Calculated properties

With ωB97M-V/SMD//B3LYP-D4 with no outer waters, we obtain for [Sn(C2H4NO2)(H2O)2]⁺ dissolved in water (distorted seesaw, singlet, ligand bound by 1 amine N and 1 carboxyl O; ligand, in any protonation state: glycinate) a Wiberg bond index between Sn and the carboxyl O of the ligand of 0.41, a Wiberg bond order of the Sn–N(amine) bond of 0.44, a lowest Sn–OH2 Wiberg bond index of 0.19 and a maximum Sn–OH₂ Wiberg bond index of 0.33.